An O vacancy holding two H (charge +1; as two H on metals; the missing O was bonded to 2 In and 1 Ga; nearest metals Ga at 1.7 Å, In at 2.0 Å, In at 2.4 Å, Ga at 3.3 Å and Zn at 3.9 Å) in amorphous InGaZnO4 with a low mass density of 4.75 g cm⁻³ was studied in HSE (remark: not checked against measurements; a learned potential made the glass; the structure isn't a minimum in HSE06), where its energy relative to the average of the two neighboring charge states (positive if this form is never stable) equals 2.23 eV.

An O vacancy (charge +1; the missing O was bonded to 3 Ga; nearest metals Ga at 1.8 Å, Ga at 1.8 Å, Ga at 2.6 Å, Ga at 3.5 Å and Ga at 3.5 Å) in amorphous Ga-Zn oxide (Ga:Zn = 2:1) was studied in HSE (remark: not checked against measurements; a learned potential made the glass), where its energy relative to the average of the two neighboring charge states (positive if this form is never stable) equals 1.01 eV.

Within HSE, an O vacancy holding one H (charge 0; as H on metal; the missing O was bonded to 1 In, 1 Ga and 1 Zn; nearest metals Zn at 2.0 Å, Ga at 2.2 Å, In at 2.2 Å, Ga at 3.0 Å and Zn at 3.5 Å) in amorphous In-Ga-Zn-O (In:Ga:Zn = 2:1:1) (remark: not checked against measurements; a learned potential made the glass; the structure isn't a minimum in HSE06; it may ionize in a larger cell) is found to have an energy relative to the average of the two neighboring charge states (positive if this form is never stable) of 1.80 eV.

Within HSE, an O vacancy holding one H (charge 0; as H on metal; the missing O was bonded to 2 Ga and 1 Zn; nearest metals Ga at 1.9 Å, Ga at 2.0 Å, Ga at 2.5 Å, Zn at 2.5 Å and Zn at 3.1 Å) in amorphous Ga-Zn-O with Ga:Zn = 1:5 (remark: not checked against measurements; a learned potential made the glass) is found to have an energy relative to the average of the two neighboring charge states (positive if this form is never stable) of 1.28 eV.